{"formula": "In4NP2As (010)", "sg": "Cm", "case": "10.1 Å thin film", "xc": "r2SCAN meta-GGA", "electron affinity [eV]": 4.5}
{"formula": "calcium zinc oxysulfide (11-20)", "sg": "P63mc", "case": "7.5 Å thin film", "xc": "r²SCAN+D3(BJ)-ATM", "electron affinity [eV]": 2.1}
{"formula": "SrZnOTe", "sg": "P63mc", "case": "(11-20) surface, 10.4 Å film", "xc": "HISS", "electron affinity [eV]": 1.9}
{"formula": "CdMg4Te5 (11-20)", "sg": "R3m", "case": "6.8 Å thin film", "xc": "SCAN", "electron affinity [eV]": 3.2}
{"formula": "Rb2H2Te", "sg": "C2/c", "case": "(010) surface, 5.9 Å film", "xc": "HSE06 hybrid DFT", "electron affinity [eV]": 1.0}
{"formula": "Zn4CdO5 (100)", "sg": "I-4", "case": "3.7 Å thin film", "xc": "WC", "electron affinity [eV]": 4.7}
{"formula": "KCNS", "case": "slab model of the (010) surface, ~13 Å thick, outermost S replaced by O", "xc": "HSE06@PBE", "electron affinity [eV]": 1.1}
{"formula": "Ga4NP2As (010)", "sg": "Cm", "case": "5.6 Å thin film", "xc": "HSE12", "electron affinity [eV]": 4.4}
{"formula": "Cd3Mg2Te5 (100)", "sg": "C2", "case": "5.1 Å thin film", "xc": "r2SCAN meta-GGA", "electron affinity [eV]": 4.0}
{"formula": "Ta2Se3 (010)", "sg": "P21/m", "case": "10.1 Å thin film", "xc": "r2SCAN meta-GGA", "electron affinity [eV]": 4.4}
{"formula": "YHSe2", "case": "neutral Se vacancy (4-fold site) in a sheet, 32-atom supercell", "xc": "DFT-LDA", "electron affinity [eV]": 4.4}
{"formula": "AuLaO (101)", "sg": "P4/nmm", "case": "14.1 Å thin film", "xc": "DFT (PBEsol)", "electron affinity [eV]": 3.6}
{"formula": "NiIrO4 (110)", "sg": "I41md", "case": "4.4 Å thin film", "xc": "r2SCAN meta-GGA", "remark": "doubtful: the cell isn't fully relaxed", "electron affinity [eV]": 6.2}
{"formula": "MgMnCu2S4", "sg": "I-42m", "case": "(100) surface, 8.0 Å film", "xc": "r2SCAN meta-GGA", "electron affinity [eV]": 4.8}
{"formula": "lead sesquioxide (001)", "sg": "Pnma", "case": "8.8 Å thin film", "xc": "WC", "electron affinity [eV]": 4.1}
{"formula": "YNbN2", "sg": "Pnma", "case": "(100) surface, 8.4 Å film", "xc": "r2SCAN meta-GGA", "electron affinity [eV]": 3.8}
{"formula": "Al2GeS", "sg": "I-42d", "case": "(110) surface, 3.9 Å film", "xc": "HSE06 hybrid DFT", "electron affinity [eV]": 3.5}
{"formula": "MoSSe", "sg": "Pmmn", "case": "free-standing 2D crystal, 1L", "xc": "r²SCAN+D3(BJ)-ATM", "electron affinity [eV]": 4.2}
{"formula": "AlIn2NAs2 (11-20)", "sg": "P3m1", "case": "5.9 Å thin film", "xc": "r2SCAN meta-GGA", "electron affinity [eV]": 4.5}
{"formula": "AgLuTe2 (101)", "sg": "P-421m", "case": "7.7 Å thin film", "xc": "DFT (PBEsol)", "electron affinity [eV]": 3.9}
{"formula": "AgCl", "sg": "R3m", "case": "(11-20) surface, 8.4 Å film", "expt.": "AgCl (Fm-3m): electron affinity 3 eV", "xc": "DFT (PBEsol)", "electron affinity [eV]": 4.7}
{"formula": "Cd5S2Se3 (100)", "sg": "Imm2", "case": "6.3 Å thin film", "xc": "BEEF-vdW", "electron affinity [eV]": 4.4}
{"formula": "CoAsO4", "sg": "C2/m", "case": "free-standing 2D crystal, N = 4 layers", "xc": "r2SCAN meta-GGA", "electron affinity [eV]": 5.9}
{"formula": "CaSbO4 (110)", "sg": "P-1", "case": "11.4 Å thin film", "xc": "r2SCAN meta-GGA", "electron affinity [eV]": 3.4}
{"formula": "SnPb4Se4Te (010)", "sg": "Cm", "case": "6.5 Å thin film", "xc": "r2SCAN meta-GGA", "electron affinity [eV]": 3.9}
{"formula": "Pb7Se6Te (100)", "sg": "C2/m", "case": "13.6 Å thin film", "xc": "DFT-LDA", "electron affinity [eV]": 3.9}
{"formula": "AlCsSe2 (001)", "sg": "C2/c", "case": "11.1 Å thin film", "xc": "SOGGA", "electron affinity [eV]": 2.5}
{"formula": "ZnYPS", "case": "neutral P-on-S antisite defect in a sheet, 32-atom supercell", "xc": "HSE06 hybrid DFT", "remark": "doubtful", "electron affinity [eV]": 5.8}
{"formula": "Al5P3As2", "case": "slab model of the (010) surface, ~8 Å thick ({110} of the parent cubic lattice), outermost As replaced by N", "xc": "r2SCAN meta-GGA", "electron affinity [eV]": 3.7}
{"formula": "NiRhTi2Sb2 (11-20)", "sg": "R3m", "case": "4.2 Å thin film", "xc": "DFT (PBEsol)", "electron affinity [eV]": 4.2}
{"formula": "phosphorus", "sg": "P-3m1", "case": "free-standing 2D crystal, N = 3 layers", "xc": "rev-vdW-DF2", "electron affinity [eV]": 4.8}
{"formula": "Zn3MgTe4 (11-20)", "sg": "P3m1", "case": "4.3 Å thin film", "xc": "GAM", "electron affinity [eV]": 3.0}